Simulation summary

W (Im-3m), Sb on W's site; r²SCAN; relaxation volume V_rel calculated with a supercell of 216 lattice sites: 3.4 Å³; distance from the point-defect atom to the closest tungsten atom: 2.80 Å; net atomic charge of the Sb defect atom from Bader analysis: -0.35 e
gaseous Hf(C5H5)2Cl2, from the crystal with space group P-1, 4 formula units per primitive cell, hypothetical packing copied from the Zr analogue; rev-vdW-DF2; total dipole moment: 4.30 D; harmonic wavenumber of the lowest-frequency vibrational mode: 21 cm^-1; average Hf–Cl bond length: 2.398 Å; average Hf–C bond length: 2.508 Å
bare, distorted (100) surface of cubic TaN, surface Ta atom (bonded to 5 N, and to O of the adsorbate; 0.1 Å below the adsorbate-free surface's top heavy atom; Ta-N 1.96 to 2.72 Å, Ta-adsorbate O 1.92 Å) beside reacted O3 (split into 3 × O (on Ta)), adsorption density 0.65 nm⁻²; r2SCAN on r2SCAN+rVV10 geometries (remark: the thin slab distorts; the surface is metastable, as it has a lower form; other products may be lower); ground-state QTAIM charge of Ta: 2.30 e; final-state partial charge on Ta from Bader analysis, including the charge of the core hole: 1.87 e
bare Ru(0001) slab, reaction RuCp2 → C10H9Ru* + H* (by C-H scission; RuCp2 = bis(cyclopentadienyl)ruthenium) at a full inhibitor layer of ethanol (bound by EtOH → C2H5O* + ½ H2; 5.7 per nm²), supercell area of 1.57 nm²; r2SCAN+rVV10 (remark: an unconfirmed saddle; the inhibitors move aside, over an unknown barrier); Bader atomic charge of the Ru atom taking part in the reaction, at the transition state: 0.09 e; Bader atomic charge of the C atom taking part in the reaction, at the transition state: -0.28 e; Bader atomic charge of the H atom taking part in the reaction, at the transition state: -0.02 e